## Na2Er2B2TeO10 (P21/c)
r2SCAN results
energy separation ΔE to the next valence band: 0.00 eV

## PdBa2PoO6 (Fm-3m)
r2SCAN results
energy separation ΔE to the next valence band: 1.17 eV

## SnHgLi2Se4 (I-42m)
r2SCAN+rVV10 results
energy separation ΔE to the next valence band: 0.00 eV

## Rb2BeSiSe4 (Fddd)
r2SCAN+rVV10 results
energy separation ΔE to the next valence band: 0.00 eV

## C11H23Cl2NSi2Ti (P-1)
r2SCAN+rVV10 results
energy separation ΔE to the next valence band: 0.15 eV

## HgCsSbTe3 (Cmc2_1)
r2SCAN+rVV10 results
energy separation ΔE to the next valence band: 0.16 eV

## Ti5Cs2O11 (C2/m)
r2SCAN results
energy separation ΔE to the next valence band: 0.00 eV

## NH4H2PO3 (P2_1/c)
r2SCAN+rVV10 results
energy separation ΔE to the next valence band: 0.00 eV